Computed values

Q: What does transition-state theory with Eckart tunneling on PW6B95-D3(BJ)//ωB97X-D3(BJ) give for the gas-phase protolysis WOCl4 + HBr → WOBrCl3 + HCl (remark: the same calculation in ωB97M-V missed its lab check on rates)?
A: The log10 of the rate constant in cm³ molecule⁻¹ s⁻¹ (100 °C, high-pressure limit) is -19.1, the log10 of the rate constant in cm³ molecule⁻¹ s⁻¹ (200 °C, high-pressure limit) is -17.8, the log10 of the rate constant in cm³ molecule⁻¹ s⁻¹ (300 °C, high-pressure limit) is -17.0 and the log10 of the rate constant in cm³ molecule⁻¹ s⁻¹ (400 °C, high-pressure limit) is -16.4.

Task: estimate the optB88-vdW//rev-vdW-DF2 result for the reaction H2O2* → 2 OH* on Ir(111) precovered with 1.9 hfac per nm² (1.61 nm² cell, hfac: hexafluoroacetylacetonate) (remark: the same calculation in rev-vdW-DF2 missed its lab check on clean surfaces' barriers; the saddle has no imaginary mode on a rigid slab; the saddle is mainly another motion than the bond's breaking; the clean surface's cell may differ in width).
Answer: energy of the transition state less that on the clean surface, both relative to the gas -0.31 eV

Task: estimate the HSE06 ΔSCF on r²SCAN geometries result for O_{P}–Si_{In} in zinc-blende InP (F-43m) (charge 0, atom: O with 1 Si at 1.62 Å and 1 In at 2.25 Å, part of the defect) (remark: such values missed their lab check; one k-point can split like atoms by about 0.3 eV).
Answer: core-level O 1s binding-energy shift (relative to O on P's site at charge +1) -0.58 eV

Task: estimate the optB86b-vdW on r²SCAN geometries result for Mg migration by the interstitial mechanism in HfB2 (P6/mmm) (remark: not checked against measurements).
Answer: migration barrier (within the (001) plane) 2.47 eV, migration barrier (in all three dimensions) 3.08 eV, energy of the true interstitial above the lowest form, where it takes a host atom's site 1.97 eV and migration barrier as a true interstitial, never resting on a host atom's site 0.50 eV